Q: What does r2SCAN give for CaS4Y4 [C2/m]?
A: The electronic density of states at the Fermi level N(EF) is 0.53 per eV per atom.

Q: What does r2SCAN give for In3Mg4 [I4/mmm]?
A: The electronic density of states at the Fermi level N(EF) is 0.36 per eV per atom.

Task: estimate the r2SCAN result for GaPt4Sc2Si [Amm2].
Answer: electronic density of states at the Fermi level N(EF) 0.26 per eV per atom

Q: What does r2SCAN give for CuPt6Ta [P4/mmm]?
A: The electronic density of states at the Fermi level N(EF) is 0.79 per eV per atom.

Q: What does r²SCAN+rVV10 give for AuBa2Te5Zr [Cmc21]?
A: The electronic density of states at the Fermi level N(EF) is 0.39 per eV per atom.

Q: What does r2SCAN give for Ca3Cu4Si4 [Immm]?
A: The electronic density of states at the Fermi level N(EF) is 0.45 per eV per atom.

Q: What does r²SCAN+rVV10 give for Ag3Sn3Se8 [R-3m]?
A: The electronic density of states at the Fermi level N(EF) is 0.46 per eV per atom.

Task: estimate the r2SCAN result for AgBa2In3Zn4 [P-4m2].
Answer: electronic density of states at the Fermi level N(EF) 0.39 per eV per atom

Q: What does r2SCAN give for CoIr2Y8 [C2/m]?
A: The electronic density of states at the Fermi level N(EF) is 0.87 per eV per atom.

Q: What does r2SCAN give for FeGaMg14 [Amm2]?
A: The electronic density of states at the Fermi level N(EF) is 0.39 per eV per atom.

Task: estimate the r2SCAN result for Mn2NbPd8 [C2/m].
Answer: electronic density of states at the Fermi level N(EF) 0.49 per eV per atom

Task: estimate the r2SCAN result for CaIr2Zr2 [I4/mmm].
Answer: electronic density of states at the Fermi level N(EF) 0.70 per eV per atom